DFT results

| crystal | space group | system | functional | remark | result |
|---|---|---|---|---|---|
| magnesium lanthanum silver silicide MgLaAgSi2 | F222 | - | HISS+SOC | - | calculated band gap E_g 0.0 eV |
| potassium mercury tin selenide K2HgSnSe4 | I-42m | (001) biaxial strain, ε = +3% | r2SCAN | - | elastic strain energy 7.323 meV/atom; mean in-plane normal stress in the tension-positive convention 1.265 GPa |
| alpha-IrV | Cmmm | uniaxial [100] strain of -1% | PBEsol+SOC | - | avg. Fermi velocity v_F 2.596 10⁵ m/s |
| HISeTi | R3m | - | LDA | - | reciprocal of the direction-averaged inverse hole effective mass 2.325 m0; shear modulus (VRH average) 29.58 GPa; E_Hill 73.90 GPa; elastic stiffness c11 165.4 GPa; elastic stiffness c12 45.52 GPa |
| Lu3C2 | P-3m1 | - | r2SCAN | - | density ρ 9.613 g/cm³; nearest-neighbor distance averaged over all atoms 2.353 Å; a-axis length 3.513 Å; lattice parameter c 8.871 Å; average first-shell bond length around the Lu site 2.424 Å |
| barium titanium tantalum oxide Ba2TiTaO6 | P4/mmm | - | vdW-DF-cx | doubtful: it includes the strain energy of another functional's geometry | ΔH_f -3.4 eV per atom |
| Cl3F3Fr2GaNa | Fmm2 | - | optB88-vdW | - | electron effective mass m* 0.48 m0 |
| ordered Cd0.8Hg0.2S | I-4m2 | - | SevenNet-l3i5 (machine-learned potential) | - | bulk modulus K 53 GPa |